First-principles data

LAK on r²SCAN geometries gives an O atom (bonded to 3 In and 1 Ga; to 2 In and 1 Ga without the defect; 3.06 Å from the defect) at an O vacancy (charge 0; the missing O was bonded to 2 In, 1 Ga and 1 Zn; nearest metals Ga at 1.4 Å, In at 2.0 Å, In at 2.2 Å, Zn at 2.6 Å and Ga at 3.2 Å) in amorphous InGaZnO_x (In/Ga/Zn molar ratio 3/1/1) (remark: such values missed their lab check; a learned potential made the glass; it may ionize in a larger cell) a ¹⁷O quadrupole coupling constant (C_Q) of 3.04 MHz.
DFT (r2SCAN) predicts that an O atom (bonded to 1 In, 1 Ga and 1 Zn; to 2 In, 1 Ga and 1 Zn without the defect; 2.88 Å from the defect) at an O vacancy (charge 0; the missing O was bonded to 2 In, 1 Ga and 1 Zn; nearest metals In at 1.7 Å, Ga at 1.8 Å, In at 2.7 Å, Zn at 2.7 Å and Ga at 3.6 Å) in amorphous In-Ga-Zn oxide (In:Ga:Zn = 3:1:2) (remark: such values missed their lab check; a learned potential made the glass) has a ¹⁷O quadrupole coupling constant (C_Q) of 3.01 MHz and an EFG asymmetry parameter η of 0.78.
DFT (r2SCAN) gives an O atom (bonded to 3 Ga at 1.90 to 1.94 Å) in amorphous InGaZnO_x (In/Ga/Zn molar ratio 1/4/1) (pristine structure from quench run 7) (remark: such values missed their lab check; a learned potential made the glass) a ¹⁷O quadrupole coupling constant (C_Q) of 5.56 MHz and an EFG asymmetry parameter η of 0.33.
LAK on r²SCAN geometries gives an O atom (bonded to 1 In and 2 Ga; 3.97 Å from the defect) at interstitial H (charge +1; as a hydroxyl; nearest metals Ga at 2.4 Å, Ga at 2.6 Å, Ga at 2.9 Å, Ga at 2.9 Å and In at 3.1 Å) in amorphous In-Ga oxide (In:Ga = 1:5) (remark: such values missed their lab check; a learned potential made the glass; includes a lasting rearrangement of the glass) a ¹⁷O quadrupole coupling constant (C_Q) of 4.96 MHz.
DFT (r2SCAN) predicts that an O atom (bonded to 1 In and 3 Ga; 2.95 Å from the defect) at an O vacancy (charge 0; the missing O was bonded to 2 In and 2 Ga; nearest metals Ga at 1.6 Å, In at 2.1 Å, Ga at 2.2 Å, In at 2.4 Å and Ga at 3.4 Å) in a-In-Ga-O (cation ratio In:Ga = 2:1) (remark: such values missed their lab check; a learned potential made the glass; the structure isn't a minimum in HSE06) has a ¹⁷O quadrupole coupling constant (C_Q) of 4.52 MHz and an EFG asymmetry parameter η of 0.38.
DFT (r2SCAN) gives an O atom (neighbours Zn at 1.92 Å (which has 4 O), Zn at 1.96 Å (4 O), Zn at 2.08 Å (3 O), In at 2.16 Å (6 O); 2.92 Å from the defect) at an O vacancy holding one H (charge -1; as H on metal; the missing O was bonded to 1 In, 1 Ga and 2 Zn; nearest metals Ga at 1.5 Å, Zn at 1.9 Å, In at 2.0 Å, Zn at 2.7 Å and Zn at 2.8 Å) in amorphous InGaZnO_x (In/Ga/Zn molar ratio 5/1/6) (remark: such values missed their lab check; a learned potential made the glass; it may ionize in a larger cell; metals trap two of the electrons, and in HSE06 such forms are almost never as stable as charge +1) a ¹⁷O quadrupole coupling constant (C_Q) of -1.93 MHz and an EFG asymmetry parameter η of 0.73.
LAK on r²SCAN geometries predicts that an O atom (bonded to 1 In, 2 Ga and 1 Zn; 3.49 Å from the defect) at interstitial H (charge -1; as H on metal; nearest metals Ga at 1.7 Å, Zn at 1.8 Å, Zn at 2.3 Å, Ga at 2.4 Å and Ga at 3.5 Å) in amorphous InGaZnO_x (In/Ga/Zn molar ratio 1/1/2) (remark: such values missed their lab check; a learned potential made the glass; usually not the lowest form at this charge; the sign means little, as η is near 1) has a ¹⁷O quadrupole coupling constant (C_Q) of -1.94 MHz.
HSE06 on r²SCAN geometries gives an O atom (bonded to 2 In and 2 Zn at 2.03 to 2.22 Å) in a-In-Zn-O (cation ratio In:Zn = 2:1) (pristine structure from quench run 8) (remark: such values missed their lab check; a learned potential made the glass) a ¹⁷O quadrupole coupling constant (C_Q) of -2.14 MHz.
HSE06 on r²SCAN geometries predicts that an O atom (bonded to 2 Ga and 1 Zn; 3.90 Å from the defect) at an O vacancy (charge +2; the missing O was bonded to 3 Ga; nearest metals Ga at 2.0 Å, Ga at 2.5 Å, Ga at 3.1 Å, Ga at 3.5 Å and Ga at 3.5 Å) in amorphous Ga-Zn oxide (Ga:Zn = 2:1) (remark: such values missed their lab check; a learned potential made the glass) has a ¹⁷O quadrupole coupling constant (C_Q) of 5.47 MHz.
DFT (r2SCAN) predicts that an O atom (bonded to 2 In and 2 Zn; 2.42 Å from the defect) at interstitial H (charge -1; as H on metal; nearest metals Zn at 1.7 Å, Zn at 1.8 Å, In at 2.9 Å, Zn at 3.0 Å and Zn at 3.2 Å) in a-In-Zn-O (cation ratio In:Zn = 1:2) (remark: such values missed their lab check; a learned potential made the glass; usually not the lowest form at this charge) has a ¹⁷O quadrupole coupling constant (C_Q) of 1.44 MHz and an EFG asymmetry parameter η of 0.37.
LAK on r²SCAN geometries predicts that an O atom (bonded to 1 In and 3 Zn; 2.45 Å from the defect) at an O vacancy with one H 3.0 Å away (charge -1; as H on metal; the missing O was bonded to 1 In and 3 Zn; the metals nearest to the vacant site are Zn at 1.4 Å, Zn at 1.5 Å, In at 2.1 Å, Zn at 2.5 Å and Zn at 3.2 Å) in a-In-Zn-O (cation ratio In:Zn = 1:3) (remark: such values missed their lab check; a learned potential made the glass; it may ionize in a larger cell; metals trap two of the electrons, and in HSE06 such forms are almost never as stable as charge +1) has a ¹⁷O quadrupole coupling constant (C_Q) of -2.94 MHz.
LAK on r²SCAN geometries predicts that an O atom (bonded to 2 Ga and 1 Zn; 3.21 Å from the defect) at interstitial H (charge -1; as H on metal; nearest metals Zn at 1.6 Å, Zn at 1.8 Å, Ga at 2.8 Å, Zn at 2.9 Å and Zn at 2.9 Å) in amorphous Ga-Zn oxide (Ga:Zn = 1:1) (remark: such values missed their lab check; a learned potential made the glass; usually not the lowest form at this charge) has a ¹⁷O quadrupole coupling constant (C_Q) of 4.30 MHz.
HSE06 on r²SCAN geometries gives an O atom (bonded to 4 Zn at 1.93 to 1.99 Å) in a-Ga-Zn-O (cation ratio Ga:Zn = 1:2) (pristine structure from quench run 3) (remark: such values missed their lab check; a learned potential made the glass) a ¹⁷O quadrupole coupling constant (C_Q) of -2.27 MHz.
HSE06 on r²SCAN geometries gives an O atom (bonded to 3 Ga at 1.90 to 1.98 Å) in a-In-Ga-O (cation ratio In:Ga = 1:1) (pristine structure from quench run 6) (remark: such values missed their lab check; a learned potential made the glass) a ¹⁷O quadrupole coupling constant (C_Q) of 3.90 MHz.
DFT (r2SCAN) predicts that an O atom (bonded to 2 In and 1 Ga; 3.89 Å from the defect) at interstitial H (charge +1; as a hydroxyl; nearest metals In at 2.6 Å, In at 2.7 Å, Ga at 2.7 Å, In at 2.8 Å and In at 3.0 Å) in amorphous InGaZnO_x (In/Ga/Zn molar ratio 2/1/2) (remark: such values missed their lab check; a learned potential made the glass; the sign means little, as η is near 1) has a ¹⁷O quadrupole coupling constant (C_Q) of 3.92 MHz and an EFG asymmetry parameter η of 0.94.
LAK on r²SCAN geometries gives an O atom (bonded to 3 Ga; 3.93 Å from the defect) at an O vacancy holding one H (charge -1; as H on metal; the missing O was bonded to 1 In and 3 Ga; nearest metals Ga at 1.4 Å, Ga at 2.0 Å, Ga at 2.3 Å, In at 3.1 Å and Ga at 3.3 Å) in a-In-Ga-O (cation ratio In:Ga = 1:2) (remark: such values missed their lab check; a learned potential made the glass; metals trap two of the electrons, and in HSE06 such forms are almost never as stable as charge +1) a ¹⁷O quadrupole coupling constant (C_Q) of 3.09 MHz.
LAK on r²SCAN geometries predicts that an O atom (bonded to 3 In; 3.98 Å from the defect) at an O vacancy holding one H (charge -1; as H on metal; the missing O was bonded to 4 In; nearest metals In at 1.9 Å, In at 2.2 Å, In at 2.4 Å, In at 2.4 Å and In at 3.4 Å) in non-crystalline In2O3 (remark: such values missed their lab check; a learned potential made the glass; it may ionize in a larger cell; metals trap two of the electrons, and in HSE06 such forms are almost never as stable as charge +1; includes a lasting rearrangement of the glass) has a ¹⁷O quadrupole coupling constant (C_Q) of 4.48 MHz.
LAK on r²SCAN geometries predicts that an O atom (bonded to 3 Ga; 3.20 Å from the defect) at interstitial H (charge +1; as a hydroxyl; nearest metals Ga at 2.5 Å, Ga at 2.5 Å, Ga at 3.3 Å, Zn at 3.4 Å and Ga at 3.5 Å) in amorphous InGaZnO_x (In/Ga/Zn molar ratio 1/3/2) (remark: such values missed their lab check; a learned potential made the glass) has a ¹⁷O quadrupole coupling constant (C_Q) of 5.50 MHz.
DFT (r2SCAN) predicts that an O atom (bonded to 1 Ga and 2 Zn; 3.30 Å from the defect) at an O vacancy holding two H (charge 0; as two H on metals; the missing O was bonded to 4 Zn; nearest metals Zn at 1.8 Å, Zn at 2.1 Å, Zn at 2.4 Å, Zn at 2.8 Å and Ga at 3.4 Å) in amorphous InGaZnO_x (In/Ga/Zn molar ratio 1/3/6) (remark: such values missed their lab check; a learned potential made the glass) has a ¹⁷O quadrupole coupling constant (C_Q) of 5.08 MHz and an EFG asymmetry parameter η of 0.25.
DFT (r2SCAN) predicts that an O atom (bonded to 2 In, 1 Ga and 1 Zn at 1.89 to 2.43 Å) in amorphous InGaZnO_x (In/Ga/Zn molar ratio 2/3/1) (pristine structure from quench run 5) (remark: such values missed their lab check; a learned potential made the glass) has a ¹⁷O quadrupole coupling constant (C_Q) of -3.65 MHz and an EFG asymmetry parameter η of 0.86.
HSE06 on r²SCAN geometries gives an O atom (bonded to 1 In and 2 Ga; to 2 Ga without the defect; 2.45 Å from the defect) at interstitial H (charge -1; as H on metal; nearest metals Ga at 1.7 Å, In at 2.3 Å, Ga at 2.9 Å, Ga at 3.2 Å and In at 3.3 Å) in a-In-Ga-O (cation ratio In:Ga = 3:1) (remark: such values missed their lab check; a learned potential made the glass; usually not the lowest form at this charge) a ¹⁷O quadrupole coupling constant (C_Q) of -3.39 MHz.
LAK on r²SCAN geometries gives an O atom (bonded to 3 In; 3.35 Å from the defect) at an O vacancy with one H 4.1 Å away (charge -1; as H on metal; the missing O was bonded to 3 In and 1 Ga; the metals nearest to the vacant site are In at 1.6 Å, In at 1.7 Å, In at 2.5 Å, In at 3.3 Å and In at 3.4 Å) in amorphous InGaZnO_x (In/Ga/Zn molar ratio 4/1/1) (remark: such values missed their lab check; a learned potential made the glass; it may ionize in a larger cell; metals trap two of the electrons, and in HSE06 such forms are almost never as stable as charge +1) a ¹⁷O quadrupole coupling constant (C_Q) of 4.76 MHz.
HSE06 on r²SCAN geometries gives an O atom (bonded to 3 In and 1 Ga; to 2 In and 1 Ga without the defect; 2.92 Å from the defect) at an O vacancy holding two H (charge 0; as two H on metals; the missing O was bonded to 2 In, 1 Ga and 1 Zn; nearest metals Zn at 2.1 Å, In at 2.2 Å, Ga at 2.3 Å, In at 2.4 Å and In at 3.3 Å) in amorphous In-Ga-Zn oxide (In:Ga:Zn = 1:2:1) (remark: such values missed their lab check; a learned potential made the glass) a ¹⁷O quadrupole coupling constant (C_Q) of -2.71 MHz.
DFT (r2SCAN) gives an O atom (bonded to 2 In and 1 Ga at 1.82 to 2.19 Å) in amorphous InGaZnO_x (In/Ga/Zn molar ratio 5/1/3) (pristine structure from quench run 5) (remark: such values missed their lab check; a learned potential made the glass) a ¹⁷O quadrupole coupling constant (C_Q) of 2.77 MHz and an EFG asymmetry parameter η of 0.24.
LAK on r²SCAN geometries gives an O atom (bonded to 5 Zn; 3.65 Å from the defect) at interstitial H (charge +1; as a hydroxyl; nearest metals Ga at 2.5 Å, Zn at 2.6 Å, Zn at 2.9 Å, Zn at 2.9 Å and Zn at 3.0 Å) in a-Ga-Zn-O (cation ratio Ga:Zn = 1:5) (remark: such values missed their lab check; a learned potential made the glass) a ¹⁷O quadrupole coupling constant (C_Q) of 2.16 MHz.
DFT (r2SCAN) gives an O atom (bonded to 3 Ga at 1.84 to 1.88 Å) in a-Ga-Zn-O (cation ratio Ga:Zn = 5:1) (pristine structure from quench run 6) (remark: such values missed their lab check; a learned potential made the glass) a ¹⁷O quadrupole coupling constant (C_Q) of 5.48 MHz and an EFG asymmetry parameter η of 0.27.
LAK on r²SCAN geometries gives an O atom (bonded to 3 In and 1 Zn; 3.34 Å from the defect) at interstitial H (charge +1; as a hydroxyl; nearest metals Zn at 2.5 Å, In at 2.5 Å, Ga at 2.7 Å, In at 2.7 Å and In at 2.9 Å) in amorphous InGaZnO_x (In/Ga/Zn molar ratio 2/1/1) (remark: such values missed their lab check; a learned potential made the glass; includes a lasting rearrangement of the glass) a ¹⁷O quadrupole coupling constant (C_Q) of 3.08 MHz.
HSE06 on r²SCAN geometries predicts that an O atom (bonded to 3 In and 1 Zn; 3.64 Å from the defect) at interstitial H (charge +1; as a hydroxyl; nearest metals Zn at 2.3 Å, In at 2.4 Å, In at 2.4 Å, In at 2.6 Å and In at 3.7 Å) in a-In-Zn-O (cation ratio In:Zn = 5:1) (remark: such values missed their lab check; a learned potential made the glass) has a ¹⁷O quadrupole coupling constant (C_Q) of 2.97 MHz.
HSE06 on r²SCAN geometries gives an O atom (of a hydroxyl; neighbours Zn at 2.03 Å (which has 5 O), Zn at 2.06 Å (4 O), In at 2.33 Å (6 O); H at 0.997 Å; 1.0 Å from the defect) at interstitial H (charge +1; as a hydroxyl; nearest metals Zn at 2.4 Å, In at 2.5 Å, Zn at 2.5 Å, In at 2.6 Å and Zn at 2.7 Å) in amorphous In-Ga-Zn oxide (In:Ga:Zn = 1:1:4) (remark: such values missed their lab check; a learned potential made the glass; includes a lasting rearrangement of the glass) a ¹⁷O quadrupole coupling constant (C_Q) of -4.80 MHz and an EFG asymmetry parameter η of 0.67.
DFT (r2SCAN) predicts that an O atom (bonded to 3 Ga at 1.89 to 1.97 Å) in amorphous Ga2O3 (defect-free, quenched sample 6) (remark: such values missed their lab check; a learned potential made the glass) has a ¹⁷O quadrupole coupling constant (C_Q) of 4.67 MHz and an EFG asymmetry parameter η of 0.34.
HSE06 on r²SCAN geometries gives an O atom (bonded to 1 In, 1 Ga and 1 Zn; 3.34 Å from the defect) at an O vacancy with one H 2.5 Å away (charge -1; as H on metal; the missing O was bonded to 4 In; the metals nearest to the vacant site are In at 1.9 Å, In at 2.0 Å, In at 2.5 Å, In at 2.7 Å and Ga at 3.6 Å) in low-density a-InGaZnO4 (ρ = 5.53 g/cm³) (remark: such values missed their lab check; a learned potential made the glass; metals trap two of the electrons, and in HSE06 such forms are almost never as stable as charge +1; includes a lasting rearrangement of the glass) a ¹⁷O quadrupole coupling constant (C_Q) of 5.69 MHz.
LAK on r²SCAN geometries predicts that an O atom (bonded to 4 In; 3.38 Å from the defect) at an O vacancy (charge 0; the missing O was bonded to 3 In and 1 Zn; nearest metals In at 2.1 Å, In at 2.1 Å, Zn at 2.6 Å, In at 2.9 Å and Zn at 3.7 Å) in amorphous InGaZnO_x (In/Ga/Zn molar ratio 10/1/1) (remark: such values missed their lab check; a learned potential made the glass; the sign means little, as η is near 1) has a ¹⁷O quadrupole coupling constant (C_Q) of -2.35 MHz.